First-principles data

HSE predicts that Na4AgCl5 in C2/m has an a of 6.923 Å, a length of lattice vector b of 3.996 Å and a cell length c of 16.37 Å.
r²SCAN predicts that Cd substituting for Cu (next to 4 Au, 4 Cu and 4 Zn) in Au2Cu3Zn3 in Pmmm (1 in 12) has an a of 3.823 Å, a length of lattice vector b of 3.890 Å, a cell length c of 7.591 Å, a mean dopant–neighbour distance over the 12 closest atoms of 2.789 Å and a relative change in mean atomic volume of 2.096 %.
r²SCAN gives a Ni dopant on a Pt site (14-fold site) in Mg4Pt3 in R-3m (substitution level 1/12) an a of 4.445 Å, a cell length c of 21.20 Å, a mean dopant–neighbour distance over the 14 closest atoms of 2.872 Å and a relative change in mean atomic volume of -0.636 %.
r²SCAN predicts that a C dopant on a N site (6-fold site) in strontium mononitride in C2/m (substitution level 1/16) has an a of 13.51 Å, a length of lattice vector b of 3.793 Å, a cell length c of 6.794 Å, a mean dopant–neighbour distance over the 6 closest atoms of 2.692 Å and a relative change in mean atomic volume of 1.033 %.
GGA-PBEsol predicts that a Cr dopant on a Mo site (14-fold site) in TiNb2Mo4Al in R-3m (substitution level 1/16) has an a of 4.467 Å, a cell length c of 21.71 Å, a mean dopant–neighbour distance over the 14 closest atoms of 2.891 Å and a relative change in mean atomic volume of -0.616 %.
r²SCAN predicts that TiNbPd2Si2 in Pmn2_1 has an a of 3.768 Å, a length of lattice vector b of 6.400 Å and a cell length c of 7.410 Å.
GGA-PBEsol gives Ti3NbRu3Co in Amm2 an a of 3.051 Å, a length of lattice vector b of 8.635 Å and a cell length c of 8.612 Å.
r²SCAN gives Sr substituting for La (14-fold site) in LaRhSn2 in C2/m (1 in 8) an a of 17.86 Å, a length of lattice vector b of 9.704 Å, a cell length c of 4.710 Å, a mean dopant–neighbour distance over the 14 closest atoms of 3.619 Å and a relative change in mean atomic volume of 0.516 %.
r²SCAN predicts that a Zn dopant on a Pt site in RuPtNiAl3 in P4mm (substitution level 1/4) has an a of 3.031 Å, a cell length c of 8.579 Å, a mean dopant–neighbour distance over the 14 closest atoms of 2.793 Å and a relative change in mean atomic volume of 0.079 %.
r²SCAN+D3(BJ) predicts that SbS2 in C2/m has an a of 15.28 Å, a length of lattice vector b of 3.905 Å and a cell length c of 11.59 Å.
r²SCAN predicts that Ca3Zn in Pnma has an a of 7.902 Å, a length of lattice vector b of 10.13 Å, a cell length c of 6.877 Å, a density ρ of 2.240 g/cm^3, a ⟨d_NN⟩ of 3.075 Å and a smallest interatomic separation of 3.041 Å. When Ca3Zn (Re3B type, Cmcm) is measured, the density is 2.2 g/cm³ (X-ray density, X-ray diffraction).
HSE predicts that an Y dopant on a Sc site (site 1 of 2) in MgSc2GeO6 in R3 (substitution level 1/14) has an a of 5.181 Å, a cell length c of 13.70 Å, a mean dopant–neighbour distance over the 6 closest atoms of 2.247 Å and a relative change in mean atomic volume of 0.412 %.
HSE predicts that Sc2PbZrO6 in R3 has an a of 5.560 Å and a cell length c of 14.63 Å.
r²SCAN predicts that Sc2TiRu3Si3 in Amm2 has an a of 3.381 Å, a length of lattice vector b of 11.68 Å, a cell length c of 6.793 Å, a density ρ of 6.501 g/cm^3, a ⟨d_NN⟩ of 2.514 Å and a smallest interatomic separation of 2.380 Å.
r²SCAN+D3(BJ) predicts that a Bi dopant on a Si site in silicon(IV) sulfide in P2_1/c (substitution level 1/12) has an a of 6.327 Å, a length of lattice vector b of 7.798 Å, a cell length c of 5.950 Å, a mean dopant–neighbour distance over the 4 closest atoms of 2.585 Å and a relative change in mean atomic volume of 4.060 %.
r²SCAN gives Mg3Sc4Cu in P4/mmm an a of 3.316 Å, a cell length c of 15.85 Å, a density ρ of 3.014 g/cm^3, a ⟨d_NN⟩ of 3.019 Å and a smallest interatomic separation of 2.801 Å.
r²SCAN+rVV10 predicts that a Bi dopant on a Cu site in orthorhombic copper metagermanate in Pmma (substitution level 1/6) (remark: not the ground state) has an a of 7.726 Å, a length of lattice vector b of 3.029 Å, a cell length c of 5.011 Å, a mean dopant–neighbour distance over the 4 closest atoms of 2.259 Å and a relative change in mean atomic volume of 0.643 %.
r²SCAN predicts that Cu4TeSe5 in Pmmn has an a of 7.692 Å, a length of lattice vector b of 8.288 Å and a cell length c of 6.575 Å.
r²SCAN predicts that As substituting for Si in CrB-type YSi in Cmcm (1 in 16) has an a of 4.270 Å, a length of lattice vector b of 10.58 Å, a cell length c of 3.857 Å, a mean dopant–neighbour distance over the 2 closest atoms of 2.739 Å and a relative change in mean atomic volume of 0.186 %.
HSE predicts that a Hf dopant on a Lu site in perovskite lanthanum lutetium oxide (substitution level 1/8) has an a of 5.987 Å, a length of lattice vector b of 8.353 Å, a cell length c of 5.822 Å, a mean dopant–neighbour distance over the 6 closest atoms of 2.159 Å and a relative change in mean atomic volume of -0.797 %.
r²SCAN gives Re substituting for Al in NiAs-type AlP in P63/mmc (1 in 24) an a of 3.613 Å, a cell length c of 5.639 Å, a mean dopant–neighbour distance over the 6 closest atoms of 2.478 Å and a relative change in mean atomic volume of -0.354 %.
r²SCAN predicts that Cd6S5Se in C222 has an a of 5.923 Å, a length of lattice vector b of 17.74 Å and a cell length c of 5.922 Å.
r²SCAN gives CuAlSe2 in R3m an a of 3.974 Å, a cell length c of 19.15 Å, a density ρ of 4.725 g/cm^3, a ⟨d_NN⟩ of 2.364 Å and a smallest interatomic separation of 2.297 Å. Experimentally, CuAlSe2 (chalcopyrite, I-42d) has a density of 4.69 g/cm³ (298 K).
HSE predicts that a H dopant on an O site (site 2 of 2) in YBiV2O8 in I-4m2 (dopant: H, 12.5%) has an a of 7.290 Å, a cell length c of 6.354 Å, an average distance from the dopant site to its nearest neighbor of 1.734 Å and a relative change in mean atomic volume of 2.216 %.